| Crystal | Symmetry | Theory | Result |
|---|---|---|---|
| La6Zn5Bi intermetallic | Cmmm | DFT (r2SCAN) | Im ε_inter at ħω = 0.5 eV 50; Im ε_inter at ħω = 0.75 eV 41; Im ε_inter at ħω = 1 eV 38; Im ε_inter at ħω = 1.25 eV 37; Im ε_inter at ħω = 1.5 eV 33; Im ε_inter at ħω = 2 eV 21 |
| Fe2Rh5Pd intermetallic | I4/mmm | DFT (r2SCAN) | Im ε_inter at ħω = 3 eV 16; Im ε_inter at ħω = 5 eV 5.5 |
| Mg4PdGa3 intermetallic | Pmm2 | DFT (r2SCAN) | Im ε_inter at ħω = 0.5 eV 79; Im ε_inter at ħω = 0.75 eV 52; Im ε_inter at ħω = 1 eV 39; Im ε_inter at ħω = 1.25 eV 32; Im ε_inter at ħω = 1.5 eV 28; Im ε_inter at ħω = 2 eV 29 |
| thulium ruthenium silicide (TmRuSi) | Pnma | DFT (r2SCAN) | Im ε_inter at ħω = 3 eV 14; Im ε_inter at ħω = 5 eV 7.9 |
| Sn3AsTe2 | I4/mmm | r2SCAN+rVV10 | Im ε_inter at ħω = 0.5 eV 28; Im ε_inter at ħω = 0.75 eV 6.5; Im ε_inter at ħω = 1 eV 4.9; Im ε_inter at ħω = 1.25 eV 32; Im ε_inter at ħω = 1.5 eV 70; Im ε_inter at ħω = 2 eV 44 |
| YZrW4 intermetallic | F-43m | DFT (r2SCAN) | Im ε_inter at ħω = 0.5 eV 92; Im ε_inter at ħω = 0.75 eV 54; Im ε_inter at ħω = 1 eV 40; Im ε_inter at ħω = 1.25 eV 29; Im ε_inter at ħω = 1.5 eV 26; Im ε_inter at ħω = 2 eV 34 |
| Sr3Ag3Al8 | Immm | DFT (r2SCAN) | Im ε_inter at ħω = 3 eV 16; Im ε_inter at ħω = 5 eV 3.8 |
| Sc6Au5In | Immm | DFT (r2SCAN) | Im ε_inter at ħω = 0.5 eV 74; Im ε_inter at ħω = 0.75 eV 28; Im ε_inter at ħω = 1 eV 14; Im ε_inter at ħω = 1.25 eV 9.9; Im ε_inter at ħω = 1.5 eV 9.4; Im ε_inter at ħω = 2 eV 8.8 |
| Au2Ga3Al intermetallic | P-4m2 | DFT (r2SCAN) | Im ε_inter at ħω = 3 eV 15; Im ε_inter at ħω = 5 eV 4.5 |
| Pd2Pt intermetallic | I4/mmm | DFT (r2SCAN) | Im ε_inter at ħω = 0.5 eV 77; Im ε_inter at ħω = 0.75 eV 56; Im ε_inter at ħω = 1 eV 45; Im ε_inter at ħω = 1.25 eV 37; Im ε_inter at ħω = 1.5 eV 31; Im ε_inter at ħω = 2 eV 18 |
| calcium indium selenide (CaInSe2) | P4/mmm | r2SCAN+rVV10 | Im ε_inter at ħω = 3 eV 9.6; Im ε_inter at ħω = 5 eV 6.7 |
| Ti2MoAl3 intermetallic | Cmmm | DFT (r2SCAN) | Im ε_inter at ħω = 0.5 eV 57; Im ε_inter at ħω = 0.75 eV 44; Im ε_inter at ħω = 1 eV 36; Im ε_inter at ħω = 1.25 eV 28; Im ε_inter at ħω = 1.5 eV 24; Im ε_inter at ħω = 2 eV 20 |